{"formula": "H2MnOCl2(100) surface", "sg": "Pnma", "case": "4.4 Å film", "xc": "DFT-PBEsol", "VBM depth below vacuum [eV]": 5.20}
{"formula": "potassium tin tribromide (KSnBr3)", "sg": "Cmcm", "case": "(100) surface, 6.4 Å film", "xc": "DFT-PBEsol", "VBM depth below vacuum [eV]": 4.20}
{"formula": "SrCuMnTe3(010) surface", "sg": "P21/m", "case": "4.1 Å film", "xc": "DFT (r2SCAN)", "VBM depth below vacuum [eV]": 5.08}
{"formula": "SiSbSe3", "sg": "R-3", "case": "sheet, 2 layers", "xc": "r2SCAN+D3(BJ)-ATM+SOC", "VBM depth below vacuum [eV]": 5.38}
{"formula": "cadmium germanium nitride (CdGeN2)", "sg": "Pna21", "case": "(010) surface, 10.3 Å film", "xc": "HSEsol+SOC", "VBM depth below vacuum [eV]": 6.41}
{"formula": "trirutile nickel tantalate(100) surface", "case": "7.1 Å film", "xc": "DFT-PBEsol", "VBM depth below vacuum [eV]": 6.80}
{"formula": "radium oxide (RaO)", "sg": "P63/mmc", "case": "(11-20) surface, 15.5 Å film", "xc": "r2SCAN+SOC", "VBM depth below vacuum [eV]": 2.07}
{"formula": "Hf2PtNiSi2(11-20) surface", "sg": "R3m", "case": "8.3 Å film", "xc": "DFT (r2SCAN)", "VBM depth below vacuum [eV]": 4.12}